DFT results

NaPuVF6 (P-31c) was studied in r2SCAN+U, where its hull distance equals 70 meV atom⁻¹, its calculated density equals 5.40 g cm⁻³ and its formation energy with SOC equals -3.454 eV/atom.